RPBE gives copper atom replacing aluminum at the Σ3 [1-10](111) symmetric tilt grain boundary in RhAl of CsCl type (one impurity atom per 0.61 nm²) (remark: not checked against measurements) an energy change on moving the solute from a substitutional site in bulk RhAl to the most stable segregation site of -0.21 eV.